dissociation step *MoO(OH)I2 → *MoOI2 + *OH on the (111) facet of Mo by rev-vdW-DF2 (remark: this method missed its lab check; the barrier may be far too high, as the path may not begin at the reactant's lowest pose; only an estimate, as no saddle converged) -> intrinsic activation energy of the surface step, from the adsorbed reactant 0.99 eV
the reaction Ru(acac)3* → Ru(acac)2* + acac* on Ru(0001) precovered with 7.5 H per nm², 1.59 nm² cell, acac: acetylacetonate by RPBE//rev-vdW-DF2 (remark: DFT didn't follow the whole path; the reactant is unbound in this method, so this means little) -> intrinsic activation energy of the surface step, from the adsorbed reactant 0.22 eV